Computed values

At the PET-OMat-S (machine-learned potential) level, Ni2Si3 in P63/mmc shows a Voigt–Reuss–Hill shear modulus of 57.81 GPa, a Young's modulus E in the Hill approximation of 153.9 GPa, an elastic constant C11 of 217.1 GPa, an elastic constant C12 of 157.7 GPa, an elastic constant C13 of 79.17 GPa and an elastic constant C33 of 304.5 GPa.

According to HISS, Ag2Hf in P4/nmm has a Voigt–Reuss–Hill shear modulus of 44.48 GPa, a Young's modulus E in the Hill approximation of 116.2 GPa, an elastic constant C11 of 165.2 GPa, an elastic constant C12 of 53.13 GPa, an elastic constant C13 of 86.28 GPa and an elastic constant C33 of 117.0 GPa.

At the PET-OMat-S (machine-learned potential) level, Ga5Al3P8 in P3m1 shows a Voigt–Reuss–Hill shear modulus of 47.28 GPa, a Young's modulus E in the Hill approximation of 118.2 GPa, an elastic constant C11 of 147.1 GPa, an elastic constant C12 of 53.89 GPa, an elastic constant C13 of 33.56 GPa and an elastic constant C33 of 173.0 GPa.

At the MACE-MPA-0 (machine-learned potential) level, Al2CS in I-42d shows a Voigt–Reuss–Hill shear modulus of 56.93 GPa, a Young's modulus E in the Hill approximation of 146.8 GPa, an elastic constant C11 of 168.4 GPa, an elastic constant C12 of 82.10 GPa, an elastic constant C13 of 95.56 GPa and an elastic constant C33 of 160.6 GPa.

At the PET-OMAD-S (machine-learned potential) level, ordered TiPtSn0.75Si0.25 in Amm2 shows a Voigt–Reuss–Hill shear modulus of 59.66 GPa, a Young's modulus E in the Hill approximation of 157.8 GPa, a Poisson's ratio (Voigt–Reuss–Hill average) of 0.323, a longitudinal wave speed cL in a polycrystal of 4.764 km/s, a S-wave velocity of the polycrystalline material of 2.438 km/s and a θD^el of 306.4 K.

At the DFT-PBEsol level, GeSi3C3Sn in Cm shows a Voigt–Reuss–Hill shear modulus of 105.7 GPa, a Young's modulus E in the Hill approximation of 256.8 GPa, a Poisson's ratio (Voigt–Reuss–Hill average) of 0.214, an empirical-model Hv of 15.96 GPa, a longitudinal wave speed cL in a polycrystal of 7.863 km/s and a S-wave velocity of the polycrystalline material of 4.741 km/s.

At the SevenNet-l3i5 (machine-learned potential) level, LiIBr2 in P63/mmc shows a Voigt–Reuss–Hill shear modulus of 4.74 GPa, a Young's modulus E in the Hill approximation of 12.89 GPa, an elastic constant C11 of 18.62 GPa, an elastic constant C12 of 8.13 GPa, an elastic constant C13 of 8.01 GPa and an elastic constant C33 of 74.46 GPa.

At the MACE-MPA-0 (machine-learned potential) level, WVTiN3 in P-6 shows a Voigt–Reuss–Hill shear modulus of 176.8 GPa, a Young's modulus E in the Hill approximation of 458.4 GPa, an elastic constant C11 of 653.0 GPa, an elastic constant C12 of 267.3 GPa, an elastic constant C13 of 211.8 GPa and an elastic constant C33 of 696.0 GPa.

According to MACE-MPA-0 (machine-learned potential), Sn3CGe2 in I-4m2 has a Voigt–Reuss–Hill shear modulus of 28.50 GPa, a Young's modulus E in the Hill approximation of 75.39 GPa, an elastic constant C11 of 110.9 GPa, an elastic constant C12 of 39.72 GPa, an elastic constant C13 of 58.35 GPa and an elastic constant C33 of 104.2 GPa.

According to MACE-MPA-0 (machine-learned potential), ordered In0.5Al0.5P0.25Sb0.75 in Pmm2 has a Voigt–Reuss–Hill shear modulus of 21.99 GPa, a Young's modulus E in the Hill approximation of 57.69 GPa, a maximum zone-centre phonon frequency ω_max of the modelled cell of 374.9 cm-1, a Poisson's ratio (Voigt–Reuss–Hill average) of 0.311, an empirical-model Hv of 3.321 GPa and a longitudinal wave speed cL in a polycrystal of 4.138 km/s.

At the PET-OMat-S (machine-learned potential) level, ordered Cd0.8Zn0.2Se0.4Te0.6 in R3m shows a Voigt–Reuss–Hill shear modulus of 14.54 GPa, a Young's modulus E in the Hill approximation of 38.70 GPa, an elastic constant C11 of 58.37 GPa, an elastic constant C12 of 27.45 GPa, an elastic constant C13 of 25.45 GPa and an elastic constant C33 of 70.67 GPa.

According to DFT-PBEsol, Ca4SiGe in R-3m has a Voigt–Reuss–Hill shear modulus of 25.18 GPa, a Young's modulus E in the Hill approximation of 61.96 GPa, an elastic constant C11 of 70.06 GPa, an elastic constant C12 of 19.91 GPa and an elastic constant C13 of 24.75 GPa.